compound  case  theory  remark  result
polar Pca2₁ Hf0.5Zr0.5O2 containing Be on 3.12% of cation sites together with compensating O-site vacancies on 1.56% of O sites  Zr16Hf15BeO63 SQS (one configuration), (001) film strained biaxially by 0%, collective polarization reversal, o-t-o path  HSE06 on r²SCAN+rVV10 geometries  not checked against measurements; the tetragonal structure is distorted  switching barrier 41.3 meV per formula unit
polar Pca2₁ phase of HfO2 with 6.25 cat.% Sc and H on 3.12% of anion sites  unstressed, a single quasi-random Hf30Sc2O62H2 supercell, uniform P reversal in which polar and spacer layers trade places  r²SCAN+rVV10  not checked against measurements; another path to the same state is lower  switching barrier 102.3 meV per formula unit
polar orthorhombic (Pca21) Hf0.5Zr0.5O2 with Tm on 6.25% of the cation sites and compensating vacancies on 1.56% of the O sites  stress-free, one quasi-random Hf15Zr15Tm2O63 cell, uniform polarization reversal through the tetragonal structure  DFT (PBEsol)  not checked against measurements  switching barrier 43.3 meV per formula unit; energy of the reversed state relative to the start, with the dopants left in place 12.2 meV per formula unit; spontaneous polarization (half the charge switched along c) 49.8 μC/cm²
Zn and Ge co-doped wurtzite AlN (4.17% and 4.17% of cation sites, respectively)  fully relaxed, one Al44Zn2Ge2N48 SQS, lowest unconstrained polarization switching pathway found for 48 f.u.  r²SCAN+rVV10  not checked against measurements  switching barrier 94.1 meV per formula unit
polar orthorhombic (Pca21) Hf0.5Zr0.5O2  (101) film at -3% biaxial strain, one quasi-random Hf16Zr16O64 cell, uniform polarization reversal with oxygen crossing the cation planes, through Pbcm  DFT-LDA  not checked against measurements  switching barrier 106.7 meV per formula unit; spontaneous polarization (half the charge switched along c) 64.3 μC/cm²
polar Pca2₁ ZrO2 containing Ga on 6.25% of cation sites together with compensating O-site vacancies on 1.56% of O sites  (111) thin film, 0% epitaxial strain, one Zr30Ga2O63 SQS supercell, lowest unconstrained path found for ferroelectric switching of 32 f.u.  DFT-LDA  not checked against measurements  switching barrier 25.8 meV per formula unit
La,Ta-codoped polar orthorhombic HfO2 (Pca2₁) with 6.25% La and 6.25% Ta on the cation sites  (001) thin film, in-plane biaxial strain +2%, one Hf28La2Ta2O64 quasirandom supercell, homogeneous ferroelectric switching along the Pbcm path in which O²⁻ penetrates the cation planes  DFT-LDA  not checked against measurements  switching barrier 153.3 meV per formula unit; energy of the reversed state relative to the start, with the dopants left in place -0.3 meV per formula unit; spontaneous polarization (half the charge switched along c) 69.8 μC/cm²
polar o-HfO2 with 6.25% of the cations replaced by Ti  (001) thin film, in-plane biaxial strain +2%, one Hf30Ti2O64 quasirandom supercell, homogeneous ferroelectric switching along the Pbcm path in which O²⁻ penetrates the cation planes  DFT (PBEsol)  not checked against measurements  switching barrier 166.4 meV per formula unit; energy of the reversed state relative to the start, with the dopants left in place 0.2 meV per formula unit; spontaneous polarization (half the charge switched along c) 73.7 μC/cm²
polar orthorhombic (Pca21) HfO2 with La on 6.25% of the cation sites and compensating vacancies on 1.56% of the O sites, with the dopants filling adjacent cation planes in turn, normal to the polar phase's b axis  stress: 0, cell: Hf30La2O63, polarization switching: homogeneous, path: via tetragonal  DFT (PBEsol)  not checked against measurements; the tetragonal structure is distorted  switching barrier 68.1 meV per formula unit; energy of the reversed state relative to the start, with the dopants left in place 23.2 meV per formula unit; spontaneous polarization (half the charge switched along c) 48.6 μC/cm²
hexagonal wurtzite Al0.75Sc0.25N with a cation-site Be fraction of 8.33% and an anion-site O fraction of 8.33%  stress-free, one Al32Sc12Be4N44O4 SQS, homogeneous ferroelectric reversal along the path through the layered-hexagonal nonpolar reference  r2SCAN meta-GGA  not checked against measurements  switching barrier 128.7 meV per formula unit; energy of the reversed state relative to the start, with the dopants left in place 2.5 meV per formula unit; spontaneous polarization (half the charge switched along c) 114.7 μC/cm²
Mg,Ta-codoped polar orthorhombic Hf0.5Zr0.5O2 (Pca2₁) with 3.12% Mg and 6.25% Ta on the cation sites  fully relaxed, one Zr15Hf14Ta2MgO64 SQS, uniform shift-across (SA) switching path through Pbcm, O passing through the cation planes  HSE06 on r²SCAN+rVV10 geometries  not checked against measurements  switching barrier 175.7 meV per formula unit
wurtzite GaN with Mg on 16.7% of the cation sites and Ti on 16.7% of the cation sites  (0001) film at 0% biaxial strain, one quasi-random Ga32Mg8Ti8N48 cell, uniform polarization reversal through the layered hexagonal structure  DFT-LDA  not checked against measurements  switching barrier 363.2 meV per formula unit; energy of the reversed state relative to the start, with the dopants left in place 0.6 meV per formula unit; spontaneous polarization (half the charge switched along c) 129.4 μC/cm²
wurtzite ZnO containing 8.33 at.% cadmium relative to total cations  (0001) thin film, in-plane biaxial strain -1%, one Zn44Cd4O48 quasirandom supercell, homogeneous ferroelectric switching along the path through the planar h-BN-like configuration  r²SCAN+rVV10  not checked against measurements  switching barrier 288.1 meV per formula unit; energy of the reversed state relative to the start, with the dopants left in place 0.0 meV per formula unit; spontaneous polarization (half the charge switched along c) 87.9 μC/cm²
polar Pca2₁ Hf0.5Zr0.5O2 containing Ca on 6.25% of cation sites together with compensating O-site vacancies on 3.12% of O sites  (111) thin film, +2% epitaxial strain, one Hf15Zr15Ca2O62 SQS supercell, lowest unconstrained path found for ferroelectric switching of 32 f.u.  HSE06 on r²SCAN+rVV10 geometries  not checked against measurements  switching barrier 32.8 meV per formula unit
polar orthorhombic (Pca21) ZrO2 with Y on 6.25% of the cation sites and H on 3.12% of the anion sites  stress-free, one quasi-random Zr30Y2O62H2 cell, lowest unconstrained path found for polarization reversal in 32 formula units  r2SCAN meta-GGA  not checked against measurements; its saddle is one of uniform reversal  switching barrier 37.2 meV per formula unit
wurtzite GaN with Li on 8.33% of the cation sites and Zr on 16.7% of the cation sites  stress-free, one quasi-random Ga36Zr8Li4N48 cell, lowest unconstrained path found for polarization reversal in 48 formula units  r²SCAN+rVV10  not checked against measurements  switching barrier 82.3 meV per formula unit
polar Pca2₁ Hf0.5Zr0.5O2 containing Mg on 6.25% of cation sites together with compensating O-site vacancies on 3.12% of O sites  (001) thin film, -2% epitaxial strain, one Hf15Zr15Mg2O62 SQS supercell, lowest unconstrained path found for ferroelectric switching of 32 f.u.  DFT (PBEsol)  not checked against measurements  switching barrier 24.4 meV per formula unit
Mg and Ti co-doped wurtzite GaN (8.33% and 8.33% of cation sites, respectively)  (0001) thin film, -2% epitaxial strain, one Ga40Mg4Ti4N48 SQS supercell, lowest unconstrained path found for ferroelectric switching of 48 f.u.  r2SCAN meta-GGA  not checked against measurements  switching barrier 107.9 meV per formula unit
polar Pca2₁ HfO2 containing Sc on 12.5% of cation sites together with compensating O-site vacancies on 3.12% of O sites  (001) thin film, 0% epitaxial strain, one Hf28Sc4O62 SQS supercell, lowest unconstrained path found for ferroelectric switching of 32 f.u.  DFT-LDA  not checked against measurements; the path passes a structure below both polar states  switching barrier 25.5 meV per formula unit
w-Zn0.67Mg0.33O with 4.17% Al and 2.08% compensating vacancies on the cation sublattice  stress-free, one Zn29Mg16Al2O48 SQS, homogeneous ferroelectric reversal along the path through the layered-hexagonal nonpolar reference  DFT-LDA  not checked against measurements  switching barrier 41.2 meV per formula unit; energy of the reversed state relative to the start, with the dopants left in place -1.9 meV per formula unit
wurtzite AlN with B on 4.17% of the cation sites and Y on 4.17% of the cation sites  stress-free, one quasi-random Al44B2Y2N48 cell, lowest unconstrained path found for polarization reversal in 48 formula units  r2SCAN meta-GGA  not checked against measurements  switching barrier 71.3 meV per formula unit
La,Mo-codoped polar orthorhombic ZrO2 (Pca2₁) with 6.25% La and 3.12% Mo on the cation sites  unstressed, a single quasi-random Zr29La2MoO64 supercell, uniform P reversal in which polar and spacer layers trade places  r2SCAN meta-GGA  not checked against measurements  switching barrier 26.3 meV per formula unit; energy of the reversed state relative to the start, with the dopants left in place 6.4 meV per formula unit; spontaneous polarization (half the charge switched along c) 46.8 μC/cm²
Ca,W-codoped polar orthorhombic HfO2 (Pca2₁) with 6.25% Ca and 6.25% W on the cation sites  fully relaxed, one Hf28Ca2W2O64 SQS, uniform shift-across (SA) switching path through Pbcm, O passing through the cation planes  HSE06 on r²SCAN+rVV10 geometries  not checked against measurements  switching barrier 178.6 meV per formula unit
polar Pca2₁ HfO2 containing Y on 6.25% of cation sites together with compensating O-site vacancies on 1.56% of O sites  (001) thin film, -2% epitaxial strain, one Hf30Y2O63 SQS supercell, lowest unconstrained path found for ferroelectric switching of 32 f.u.  DFT (PBEsol)  not checked against measurements; the path passes a structure below both polar states  switching barrier 28.1 meV per formula unit